Calculated properties

r2SCAN meta-GGA run on WC-type NbN, substitutional Zr on the Nb site, 1-in-18 replacement finished: substitution energy = -0.25 eV
MACE-MPA-0 (machine-learned potential) run on α-SnO (space group P4/nmm, #129), substitutional Al on the Sn site, 1-in-16 replacement (remark: doubtful: it includes the strain energy of another functional's geometry) finished: substitution energy = -1.39 eV
SevenNet-l3i5+D3(BJ) (machine-learned potential) run on rubidium tantalum oxide Rb3TaO8 (space group I-42m, #121), substitutional F on the O site (site 1 of 2), 1-in-16 replacement finished: substitution energy = -2.56 eV
r2SCAN meta-GGA run on beta-BiI, substitutional Te on the I site (site 1 of 2), 1-in-12 replacement (remark: doubtful: it includes the strain energy of another functional's geometry) finished: substitution energy = 1.09 eV
r²SCAN+D3(BJ)+SOC run on NbMoS4 (space group P-6m2), Ta substituting for Nb, under +3% of biaxial strain in the (0001) plane, 1 in 4 finished: substitution energy = -0.07 eV
SevenNet-0 (machine-learned potential) run on Sn5GeSi10 (space group P2, #3), substitutional Mg on the Sn site (site 2 of 4), 1-in-10 replacement finished: substitution energy = 0.71 eV
PET-MAD-S 1.6 (machine-learned potential) run on cesium phosphide Cs2P3 (space group Fmmm, #69), substitutional K on the Cs site (10-fold site), 1-in-12 replacement finished: substitution energy = 0.17 eV
PW91 run on CdInAlO4 (space group Imma), Sb substituting for Cd, 1 in 4 (remark: doubtful: it includes the strain energy of another functional's geometry) finished: substitution energy = 1.76 eV
GGA-PBEsol run on Mg2CdO3 (space group P-3m1), P substituting for O (next to 3 Cd and 3 Mg), 1 in 12 finished: substitution energy = 6.33 eV
GGA-PBEsol run on gallium aluminum phosphide GaAlP2 (space group P-4m2, #115), substitutional Si on the Ga site, 1-in-8 replacement (remark: doubtful) finished: substitution energy = 1.25 eV
MACE-MPA-0 (machine-learned potential) run on Ca4Te3Se (space group Pm-3m, #221), substitutional S on the Se site, 1-in-4 replacement finished: substitution energy = 0.09 eV
SevenNet-l3i5 (machine-learned potential) run on yttrium gallium nitride YGa2N3 (space group P3m1, #156), substitutional Al on the Ga site (site 2 of 2), 1-in-8 replacement finished: substitution energy = -1.65 eV